Computed values

formula	symmetry	case	theory	remark	result
CrHf3N4Ti	#8	-	SevenNet-l3i5 (machine-learned potential)	-	transverse speed of sound in a polycrystal 2.885 km/s; elastic Debye temperature 420.2 K
AgInSn	R3m	(11-20) surface, 8.4 Å film	hybrid DFT (HSE06)	-	theoretical band gap 0.00 eV
L21 InMnNi2	-	(110) facet, 4.2 Å film	DFT (PBEsol)	-	mean distance to the nearest neighbour 2.467 Å; distance between the film's outermost nuclei 2.761 Å; shortest distance between two atoms 2.410 Å
LuCuO2	R-3m	(11-20) surface, 5.1 Å film	DFT (PBEsol)	-	electron affinity 2.23 eV
MoReS8V2	#25	point defect Vac_S^0 (next to 2 Re and 1 V), 24-atom cell	mBEEF	-	density of states within about 0.4 eV of the Fermi level 0.372 states/eV per atom
La4Ni3PtSn2	#8	-	vdW-DF-cx	-	density of states within about 0.4 eV of the Fermi level 0.776 states/eV per atom
ordered VTa0.5Nb0.5O4	#35	point defect Vac_O^0 (site 1 of 4), 24-atom cell	DFT (PBEsol)	-	density of states within about 0.4 eV of the Fermi level 0.412 states/eV per atom; spin polarisation near the Fermi level 55.20 %; net spin moment of the cell 9.64 μB; largest spin moment on one atom 1.964 μB
H3Nb2Se6Ta	#8	-	r2SCAN+rVV10	doubtful: it includes the strain energy of another functional's geometry	energy of mixing from TaSe2H and NbSe2H in the R3m structure -0.667 meV/atom